DFT results

Q: What does r²SCAN+rVV10 give for a Pca2_1 ZrO2 (010) slab in vacuum (6 cation layers) (polar c axis, 2×1 cell, bare, Si-doped with 1 Si replacing Zr per 54 Å² cell, dopants in the second cation layer) (remark: not checked against measurements)?
A: The mean effective co-ordination number of silicon is 5.9, the mean distance from Si to its bonded neighbours is 1.818 Å, the average Bader charge on the silicon atoms is 3.23 e and the mean bond-vector change far from the dopant atoms is 0.03 Å.